reaction Al(iPr-amd)(C2H5)2* → Al(iPr-amd)(C2H5)* + C2H5* on Al-terminated θ-CuAl2(001), iPr-amd: N,N'-diisopropylacetamidinate by r²SCAN+rVV10//rev-vdW-DF2 (remark: this method puts whole depositions too far uphill) => reaction energy for separately adsorbed reactants and products -0.39 eV
bare W(110), reaction C4H9* + NH3 → C4H10 + NH2* at a full inhibitor layer of butanethiol (bound by BuSH → C4H9* + S* + ½ H2; 2.7 per nm²), 1.48 nm² cell, gas at 10 Pa by transition-state theory on r²SCAN+rVV10 (remark: this method missed its lab check on layers' densities and losses) => log10 of the reverse rate constant in s⁻¹ at 250 °C -4.5, Arrhenius activation energy for desorption of the gaseous product at 250 °C 0.41 eV, log10 of the frequency factor for desorption of the gaseous product in s⁻¹ at 250 °C 15.6, 250 °C desorption rate constant of the gaseous product, as log10(k/s⁻¹) 11.7, log10 γ (γ = reaction probability per collision) at 250 °C -10.0
Co5/Mo(110), lowest-energy flat-lying configuration by r²SCAN+rVV10 (remark: its magnetic state differs between methods) => minimum intra-cluster Co-Co bond length 2.42 Å, distance to the nearest surface Mo atom 2.37 Å, cluster net charge from Bader analysis -0.94 e, total Hirshfeld spin moment of the cluster 9.6 μ_B, cluster–substrate binding energy excluding the relaxation of the detached cluster (positive = bound) 13.98 eV
bixbyite indium sesquioxide (Ia-3, cubic), O self-interstitial (O_i), charge +1, C1 symmetry, local vibrational mode: the only one, mainly a stretch of O-O by PBEsol at r²SCAN's lattice (remark: its lab check passed, but had no case like this) => mode frequency (harmonic) 1000 cm⁻¹
amorphous HfO2 on amorphous InGaZn4O7, Zn atom (bonded to 5 O at 1.96 to 2.26 Å; 2.2 Å into the amorphous InGaZn4O7 from the interface) in a stack by hybrid DFT (HSE06) (remark: one small model of the interface) => ground-state intrinsic atomic orbital (IAO) charge on the zinc atom 1.51 e
bare p(2×2) reconstruction of Si(100), dimers buckled, reaction Hf(NEtMe)4 → Hf(NEtMe)3* + NEtMe* (dissociative adsorption), lateral cell area of 1.18 nm² by r²SCAN+rVV10 (remark: this method missed its lab check on barriers; a higher saddle may lie on the way; a lower path may exist; crowded by its periodic images; the saddle may be that of another motion) => transition-state energy relative to the adsorbed state 1.85 eV, E_TS relative to separated reactants -2.34 eV
amorphous In-Ga-Zn oxide (In:Ga:Zn = 1:3:6), Zn atom (bonded to 5 O; 3.19 Å from the defect) at interstitial H (charge -1; as H on metal; nearest metals Ga at 1.6 Å, Zn at 1.9 Å, Ga at 2.5 Å, Zn at 3.2 Å and Zn at 3.5 Å) by DFT (r2SCAN) (remark: such values missed their lab check; a learned potential made the glass; usually not the lowest form at this charge) => C_Q (e²qQ/h) of ⁶⁷Zn -15.5 MHz, electric field gradient asymmetry parameter 0.68
amorphous SiO2 slab with an areal density of 4.1 OH per nm², etch step (*O)2SiF2 + HCl(g) → (*O)SiClF2 + *OH (HCl breaking the Si-O back bond; once the site has reacted with 1 HF), bonded neighbors of one Si in the initial state: F (1.57 Å), F (1.57 Å), O (1.61 Å), O (1.61 Å), lateral cell area 1.45 nm² by HSE06-D3(BJ)//r²SCAN+rVV10 (remark: r2SCAN+rVV10 missed its lab check on barriers; one patch of a glass that a learned potential made; one site of one small amorphous model; the surface is metastable, as it has a lower form) => ΔE‡ relative to the adsorbed state 1.41 eV, transition state energy with respect to the separated reactants 0.91 eV, barrier height for the reverse reaction 0.96 eV
cubic nickel monoaluminide (Pm-3m, cubic), vanadium dopant on a Ni site by RPBE => m_loc(V defect), sign relative to the total moment of the cell 1.76 μ_B
defect-free Zn-O bonding site near the interface of an a-SiO2 film on a-InGaZnO4 (model 2), 0.1 Å into the amorphous SiO2 from interface 1, total charge 0, reaction: Zn-O + HF → Zn-F + H-O by hybrid DFT (HSE06) (remark: one path at one site in one model; an end point may not be fully relaxed; may include a change elsewhere in the stack; not checked against measurements) => IS energy referenced to the separated reactants, neutral site and gas-phase HF 0.21 eV, relative energy of the transition state (zero: separated neutral site and HF gas molecule) 0.77 eV, ΔE_FS vs. neutral site + HF(g) -0.22 eV
I adlayer on the Co(0001) surface, lateral cell area: 0.85 nm² by optB88-vdW//rev-vdW-DF2 (remark: not checked against measurements) => average formation energy per adsorbate at a coverage of 8.2 nm⁻², relative to gas-phase I2 -1.57 eV
gaseous CdBr2⁻, doublet, anion of: cadmium dibromide by ωB97X-D3(BJ) => E_ZPE 0.026 eV
a-In-Ga-O (cation ratio In:Ga = 1:5), O atom (neighbours Ga at 1.83 Å (which has 3 O), Ga at 1.89 Å (5 O), Ga at 1.99 Å (5 O); 2.93 Å from the defect) at an O vacancy (charge +1; the missing O was bonded to 3 Ga; nearest metals Ga at 1.8 Å, Ga at 1.8 Å, Ga at 2.1 Å, Ga at 3.6 Å and Ga at 3.7 Å) by LAK on r²SCAN geometries (remark: not checked against measurements; a learned potential made the glass; this form is never the stable one in HSE06) => oxygen-17 isotropic hyperfine coupling (HFC) -54.9 MHz, ¹⁷O hyperfine principal value (smallest in magnitude) -43.3 MHz, ¹⁷O hyperfine tensor eigenvalue of second-largest magnitude -43.5 MHz, principal value of A(¹⁷O) with the largest magnitude -77.8 MHz
reaction Ir(MeCp)(chd)* + O* → Ir(cyclo[C(CH2)CHCHCHCH])(chd)* + OH* on Ir(111) precovered with 7.4 O per nm², 1.61 nm² cell, chd: 1,3-cyclohexadiene by RPBE//rev-vdW-DF2 (remark: the clean surface's cell may differ in width) => change in transition-state energy from the clean surface, with both energies relative to the gas 0.58 eV
reaction of adsorbed Ru(CH3CH(CH2)CH3)Cl3 with adsorbed H to give adsorbed RuCl3 and CH3CH(CH3)CH3 on Al-terminated RuAl(100) by RPBE//rev-vdW-DF2 (remark: a lower minimum lies just before the saddle) => energy barrier measured from the isolated adsorbed reactants 0.31 eV
rutile TiO2 with 2 Ti replaced by Y and 1 oxygen vacancy in a supercell of 8 formula units, most stable of the arrangements considered, (110) epilayer, +2% equibiaxial strain, symmetry Imm2, ideal rutile lattice directions, a no longer than b by PBEsol on r²SCAN+rVV10 geometries (remark: not checked against measurements; for one orientation of the dopants) => avg. O Born effective charge (BEC, aa component) -2.63 e, average Born dynamical charge of O along b -2.63 e, Born effective charge along c averaged over all O ions -3.01 e
the reaction Sc(cyclo[C(CH2)CHCHCHCH])* → Sc* + cyclo[C(CH2)CHCHCHCH]* on Al/Sc-terminated Al3Sc(111) precovered with 12.1 N per nm², 1.16 nm² cell by optB88-vdW//rev-vdW-DF2 (remark: the same calculation in rev-vdW-DF2 missed its lab check on clean surfaces' barriers; the layer has a lower arrangement that the search missed; the surface itself rearranges; counts from the reactant's rearranged layer; the top may be too high, as its layer is in a higher form than the reactant's; may include a further rebuilding of the surface) => change in transition-state energy from the clean surface, with both energies relative to the gas -1.55 eV
gas-phase dissociation GaH(NMe2) → Ga(NMe2) + H by r²SCAN-D4//ωB97X-D3(BJ) (remark: not checked against measurements) => bond dissociation energy at 0 K 1.45 eV
organosilica glass (SiCOH) with Si:CH3 = 3:2 (model composition Si27C18O45H54), reaction Si-CH3 + NH3 → Si-NH2 + CH4 of one molecule with one Si-CH3 bond, at one 1.83 Å bond picked for a low product, with the attacked Si bonded to 3 O and 1 C, and the leaving C to 3 H and 1 Si at angles of 110°, 111° and 113° to the bond, before the molecule comes by r²SCAN+rVV10 (remark: the glass is a bond-switching model) => Bader charge on Si at the site of attack 3.15 e, Bader charge q(C) of the leaving atom -0.80 e
bare Mo(110) versus bare amorphous HfO2, initial uptake of MoOCl4 with no inhibitor, P_prec = 10 Pa by transition-state theory on optB88-vdW//r²SCAN+rVV10 (no better than guessing on published processes) (remark: r2SCAN+rVV10 missed its lab check on sticking probabilities; first steps on ideal surfaces, not a film's selectivity; one patch of a glass that a learned potential made; this approach missed its lab check on selectivity; uptake on Mo(110) may be too high; uptake on bare HfO2 may be too high) => log10 of the uptake rate on Mo(110) over that on bare HfO2 (250 °C) 0.0, log10 of the uptake rate on Mo(110) over that on bare HfO2 (400 °C) 0.0, log10 of the uptake rate on Mo(110) over that on bare HfO2 (550 °C) 0.0
amorphous Ta2O5 with 4.7 OH per nm², reaction Ru(EtCp)2 → Ru(EtCp)* + EtCp* (Ru(EtCp)2 = bis(ethylcyclopentadienyl)ruthenium), 1.27 nm² cell by rev-vdW-DF2//r²SCAN+rVV10 (remark: not checked against measurements; one patch of a glass that a learned potential made; the slab has a lower form) => adsorbed-product state energy with respect to the isolated reactants 1.36 eV
an O vacancy with added F near the interface of amorphous HfO2 on amorphous InGaZnO4, 0.8 Å into the amorphous InGaZnO4 from interface 1 by hybrid DFT (HSE06) (remark: one site in one model; includes a wider rearrangement of the stack; not checked against measurements) => E_b(F) at constant q = +1 (vs. free F atom, E_b > 0 means bound) 5.90 eV
(20-25) twin boundary of WC-structured TaN by RPBE (remark: not checked against measurements) => work of separation, W_sep 3.88 J/m²
an N dangling bond (backed by two Si) near the interface of Si3N4 on Si(001), 1.6 Å into the amorphous Si3N4 from interface 1, total charge +1, reaction: among the atoms of N-H + H on an anion, a step that breaks Si-Si, N-H and N-H and forms Si-N, Si-H and N-H by hybrid DFT (HSE06) (remark: one path at one site in one model; a more direct path may be much lower; more than one step, with one saddle converged; not checked against measurements) => forward barrier height 3.86 eV, backward barrier 4.36 eV
V_O in a-In-Ga-Zn-O (In:Ga:Zn = 3:1:1), structure 4, 168 atoms per cell by HSE06 + transition-state theory with r²SCAN prefactors (remark: a learned potential made the glass; not checked against measurements; the highest saddle's energy is only estimated) => activation energy for defect diffusion (charge +2, 100–400 °C) 1.20 eV, lg(D_0 / cm² s⁻¹), charge state +2, Arrhenius fit over 100–400 °C -1.7
loss of one H atom from adsorbed CH2CCH to the Cu(111) surface, leaving CHCCH* and H* by harmonic transition-state theory on optB88-vdW//rev-vdW-DF2 (remark: the same calculation in rev-vdW-DF2 missed its lab check on barriers) => log10 k_fwd (s⁻¹) at 200 °C -0.4, log10 k_fwd (s⁻¹) at 300 °C 1.9, log10 k_fwd (s⁻¹) at 400 °C 3.6, 300 °C reverse rate constant per site at unit coverages, log10(k/s⁻¹) 6.9
polar orthorhombic (Pca21) ZrO2 with Cr on 12.5% of the cation sites and compensating vacancies on 3.12% of the O sites, stress-free, one quasi-random Zr28Cr4O62 cell, uniform polarization reversal with the polar and spacer layers swapping roles by r²SCAN+rVV10 (remark: this method missed its lab check; real films switch at far lower fields) => forward intrinsic coercive field (maximum-slope estimate from the switching path) 12.3 MV/cm, homogeneous-switching coercive field from the path's steepest slope, backward 8.9 MV/cm
*CCHCHO + *O → *CCHCO + *OH on Ru(0001) by harmonic transition-state theory on r²SCAN+rVV10//rev-vdW-DF2 (remark: the same calculation in rev-vdW-DF2 missed its lab check on barriers) => log10 of the forward rate constant in site⁻¹ s⁻¹ at 200 °C and unit coverages -3.8, log10 of the forward rate constant in site⁻¹ s⁻¹ at 300 °C and unit coverages -0.9, log10 of the forward rate constant in site⁻¹ s⁻¹ at 400 °C and unit coverages 1.1, 300 °C reverse rate constant per site at unit coverages, log10(k/s⁻¹) 3.4
amorphous Si3N4 with surface densities of 4.3 NH2 and 4.3 NH per nm², full inhibitor layer of ethanethiol (bound by EtSH + NH2* → C2H5S* + NH3), lateral cell area 1.16 nm², 3.4 molecules per square nanometre by ωB97M-V//r²SCAN+rVV10 (remark: r2SCAN+rVV10 missed its lab check on layers' densities and losses; one patch of a glass that a learned potential made; the slab has a lower form; this layer may not form) => average ΔE of reaction per molecule -0.21 eV, ΔE for re-adding the most weakly bound molecule to the layer -0.16 eV
homogeneous gas-phase protolytic reaction between NbCl5 and CH3OH producing Nb(CH3O)Cl4 and HCl by transition-state theory with Eckart tunneling on PW6B95-D3(BJ)//ωB97X-D3(BJ) (remark: the same calculation in ωB97M-V missed its lab check on rates) => log₁₀[k_∞(100 °C)/(cm³ molec⁻¹ s⁻¹)] -14.4, log₁₀[k_∞(200 °C)/(cm³ molec⁻¹ s⁻¹)] -14.3, log₁₀[k_∞(300 °C)/(cm³ molec⁻¹ s⁻¹)] -14.1, log₁₀[k_∞(400 °C)/(cm³ molec⁻¹ s⁻¹)] -14.0
rock-salt AlN co-doped with 6.25 at.% Zn and 2.08 at.% W (cation basis), 0 GPa, Al44Zn3WN48 quasirandom supercell, single configuration by DFT (PBEsol) (remark: the same calculation in r2SCAN+rVV10 missed its lab check) => energy relative to the wurtzite phase 221.9 meV per formula unit
N-doped monoclinic ZrO2 (P21/c) with N on 3.12% of anion sites and charge-compensating vacancies on 1.56% of O sites, Zr32O61N2 cell, energetically most favorable orientation of this phase when held to the polar phase's (001) plane at -2% equibiaxial strain by r²SCAN+rVV10 => cell volume per cation 34.14 Å³, mean in-plane stress (tensile positive) -9.8 GPa